Calculated properties

transition-state theory on r2SCAN+rVV10 run on a-Si3N4 surface bearing 4.3 NH2 groups and 4.3 NH groups per nm², reaction N-H* + Mo(NMe2)4 → N-Mo(NMe2)3* + HNMe2 (Mo(NMe2)4 = tetrakis(dimethylamido)molybdenum) at a full inhibitor layer of acetylacetone (enol) (bound by Hacac + NH2* → C5H7O2* + NH3; 3.4 per nm²), supercell area 1.16 nm², p_gas = 10 Pa (remark: not checked against measurements; from a constrained structure, not a true saddle; its edge-sharing tetrahedra may be unusually reactive; its electronic state is in doubt; one patch of a glass that a learned potential made; the slab has a lower form; with estimated vibrations) finished: lg(A/s⁻¹) for the forward reaction of the adsorbed reactant, T = 250 °C = 13.1, log10 k_fwd (k_fwd in s⁻¹, adsorbed reactant) at 250 °C = -56.1
transition-state theory on r2SCAN+rVV10 run on amorphous Ta2O5 with 4.7 OH per nm², reaction O-H* + Hf(NMe2)4 → O-Hf(NMe2)3* + HNMe2 (Hf(NMe2)4 = tetrakis(dimethylamido)hafnium) at a full inhibitor layer of butylphosphonic acid (bound by BuPO3H2 + OH* → PC4H10O3* + H2O; 4.7 per nm²), less one molecule per cell,, 1.27 nm² cell, gas at 10 Pa (remark: not checked against measurements; a lower path may exist; from a constrained structure, not a true saddle; one patch of a glass that a learned potential made; the reference layer relaxed to a lower form; the slab has a lower form; with estimated vibrations) finished: lg(A/s⁻¹) for the forward reaction of the adsorbed reactant, T = 250 °C = 10.7, log10 k_fwd (k_fwd in s⁻¹, adsorbed reactant) at 250 °C = -34.2
transition-state theory on r2SCAN+rVV10 run on amorphous HfO2 with 6.7 OH per 100 Å² of surface, reaction [C4H9N]H* + Hf(NMe2)4 → [C4H9N]Hf(NMe2)3* + HNMe2 (Hf(NMe2)4 = tetrakis(dimethylamido)hafnium) at a full inhibitor layer of butylamine (bound by BuNH2 + OH* → C4H10N* + H2O; 4.2 per nm²), supercell area 1.19 nm², p_gas = 10 Pa (remark: not checked against measurements; one patch of a glass that a learned potential made; with estimated vibrations) finished: lg(A/s⁻¹) for the forward reaction of the adsorbed reactant, T = 250 °C = 7.5, log10 k_fwd (k_fwd in s⁻¹, adsorbed reactant) at 250 °C = -15.0
transition-state theory on r2SCAN+rVV10 run on Ru(0001) (clean surface), reaction [C4H9S]* + Ru(EtCp)2 → EtCp* + [C4H9S]Ru(EtCp) (Ru(EtCp)2 = bis(ethylcyclopentadienyl)ruthenium) at a full inhibitor layer of butanethiol (bound by BuSH → C4H9S* + ½ H2; 5.7 per nm²), less one molecule per cell,, supercell area 1.57 nm², p_gas = 10 Pa (remark: not checked against measurements; an inhibitor lifts off the surface, over an unknown barrier; from a constrained structure, not a true saddle; includes a rearrangement of the surface; its electronic state is in doubt; the top may be a constrained point on the way into the layer; with estimated vibrations) finished: lg(A/s⁻¹) for the forward reaction of the adsorbed reactant, T = 250 °C = 12.8, log10 k_fwd (k_fwd in s⁻¹, adsorbed reactant) at 250 °C = -16.7
transition-state theory on r2SCAN+rVV10 run on Cu(111) (clean surface), reaction [CHO2]* + HfCp(NMe2)3 → NMe2* + [CHO2]Hf(C5H5)(NMe2)2* (HfCp(NMe2)3 = (cyclopentadienyl)tris(dimethylamido)hafnium) at a full inhibitor layer of HCOOH (bound by HCOOH → CHO2* + ½ H2; 6.7 per nm²), supercell area 1.48 nm², p_gas = 10 Pa (remark: not checked against measurements; a lower path may exist; a surface atom is drawn up, over an unknown barrier; an unconfirmed saddle; with estimated vibrations) finished: lg(A/s⁻¹) for the forward reaction of the adsorbed reactant, T = 250 °C = 12.7, log10 k_fwd (k_fwd in s⁻¹, adsorbed reactant) at 250 °C = -3.4
transition-state theory on r2SCAN+rVV10 run on methylated amorphous SiO2 with 2.8 Si-CH3/nm² and 1.4 OH/nm² (model of SiOCH), reaction O-H* + HfCp2Cl2 → O-Hf(C5H5)Cl2* + CpH (HfCp2Cl2 = dichlorobis(cyclopentadienyl)hafnium), supercell area 1.45 nm², p_gas = 10 Pa (remark: this method missed its lab check on sticking probabilities; a lower path may exist; one patch of a glass that a learned potential made; the slab may have a lower form; with estimated vibrations) finished: lg(A/s⁻¹) for the forward reaction of the adsorbed reactant, T = 250 °C = 11.7, log10 k_fwd (k_fwd in s⁻¹, adsorbed reactant) at 250 °C = 0.8
transition-state theory on r2SCAN+rVV10 run on W(110) (clean surface), reaction Mo(CO)6 → Mo(CO)5* + CO* at a full inhibitor layer of thiophene (bound by thiophene → C4H4S*; 2.7 per nm²), supercell area 1.48 nm², p_gas = 10 Pa (remark: not checked against measurements; from a constrained structure, not a true saddle; the top may be a constrained point on the way into the layer; with estimated vibrations) finished: lg(A/s⁻¹) for the forward reaction of the adsorbed reactant, T = 250 °C = 10.4, log10 k_fwd (k_fwd in s⁻¹, adsorbed reactant) at 250 °C = 3.6
transition-state theory on r2SCAN+rVV10 run on Cu2O(100) with 5.6 bridging OH per 100 Å² (model for the native oxide on copper), reaction O-[C4H12NSi]* + Ru(EtCp)2 → O-Ru(EtCp)* + [C4H12NSi]EtCp (Ru(EtCp)2 = bis(ethylcyclopentadienyl)ruthenium) at a full inhibitor layer of bis(dimethylamino)dimethylsilane (bound by SiMe2(NMe2)2 + H* → SiC4H12N* + C2H7N; 1.4 per nm²), less one molecule per cell,, supercell area 1.43 nm², p_gas = 10 Pa (remark: not checked against measurements; from a constrained structure, not a true saddle; with estimated vibrations) finished: lg(A/s⁻¹) for the forward reaction of the adsorbed reactant, T = 250 °C = 13.6, log10 k_fwd (k_fwd in s⁻¹, adsorbed reactant) at 250 °C = -30.8
transition-state theory on r2SCAN+rVV10 run on bare TiN(100), reaction [C6H6N]* + SiH2I2 → I* + [C6H6N]SiH2I* at a full inhibitor layer of aniline (bound by aniline → C6H6N* + ½ H2; 4.5 per nm²), less one molecule per cell,, 1.78 nm² cell, gas at 10 Pa (remark: not checked against measurements; with estimated vibrations) finished: lg(A/s⁻¹) for the forward reaction of the adsorbed reactant, T = 400 °C = 13.3, log10 k_fwd (k_fwd in s⁻¹, adsorbed reactant) at 400 °C = 3.5
transition-state theory on r2SCAN+rVV10 run on Mo(110) (clean surface), reaction MoCl5 → MoCl4* + Cl* at a full inhibitor layer of acetone (bound by acetone → C3H5O* + ½ H2; 4.6 per nm²), supercell area 1.54 nm², p_gas = 10 Pa (remark: not checked against measurements; each molecule is taken to wait as the bound ion; from a constrained structure, not a true saddle; the adsorbed precursor is ionized, so this holds only at about one per cell; the inhibitors move aside, over an unknown barrier; with estimated vibrations) finished: lg(A/s⁻¹) for the forward reaction of the adsorbed reactant, T = 400 °C = 12.0, log10 k_fwd (k_fwd in s⁻¹, adsorbed reactant) at 400 °C = 8.8
transition-state theory on r2SCAN+rVV10 run on amorphous Al2O3 with 7.2 OH per 100 Å² of surface, reaction MoCl5 → MoCl4* + Cl* at a full inhibitor layer of butylphosphonic acid (bound by BuPO3H2 + OH* → PC4H10O3* + H2O; 5.4 per nm²), supercell area 1.11 nm², p_gas = 10 Pa (remark: not checked against measurements; from a constrained structure, not a true saddle; one patch of a glass that a learned potential made; the reference layer relaxed to a lower form; the slab has a lower form; with estimated vibrations) finished: lg(A/s⁻¹) for the forward reaction of the adsorbed reactant, T = 400 °C = 10.3, log10 k_fwd (k_fwd in s⁻¹, adsorbed reactant) at 400 °C = -61.6